Computed values

added Mo atom in a-SiBCN (8% H), charge state q = +4, lowest-energy site per supercell, averaged over supercells by DFT (r2SCAN) (remark: this method missed its lab check; the glass is a bond-switching model; the guest binds to a flaw of the glass in some cells) => minimum interatomic distance to Mo 2.01 Å
MoO(NH)(OH) adsorbed on Mo/N-terminated β-Mo2N(001) by optB88-vdW//rev-vdW-DF2 (remark: the same calculation in rev-vdW-DF2 missed its lab check) => formation energy taking Mo(s), NH3(g), H2O(g) and H2(g) as the reference states -2.65 eV
AlH(CH3)2Cl* + RuCl(CO)3* → Ru(CH3)Cl(CO)3* + AlH(CH3)Cl* on RuAl(100) (Al termination) by RPBE//rev-vdW-DF2 => activation energy E_a (reference: reactants adsorbed separately) 1.95 eV
Si at a (11-24)[1-100] STGB in hcp Ru, interstitial occupancy, solute areal density of 3.1×10¹⁴ cm⁻² by LAK + Landauer transport (remark: the same calculation in r2SCAN missed its lab check on pure metals' clean boundaries; may not be converged) => added area-specific resistance vs. the undoped boundary -0.085 fΩ m², specific resistance 0.664 fΩ m², R̄ 54.0 %, Landauer conductance per unit area 0.8131 ×10¹⁵ S/m²